First-principles data

ordered KSe<sub>0.25</sub>S<sub>0.75</sub> [P3m1] was studied in PET-OMAD-S (machine-learned potential), where its formation energy equals -0.94 eV/atom. Within LDA, ordered Pd<sub>5</sub>Zn<sub>0.5</sub>Hg<sub>0.5</sub> [C2/m] (remark: doubtful: it includes the strain energy of another functional's geometry) is found to have a formation energy of -0.16 eV/atom. Within rev-vdW-DF2, Cu2 Ga2 Se3 Te1 [C2] is found to have a formation energy of -0.40 eV/atom. lanthanum scandium copper silicide (LaScCuSi<sub>2</sub>) [I-4m2] was studied in LAK (remark: doubtful: it includes the strain energy of another functional's geometry), where its formation energy equals -0.59 eV/atom.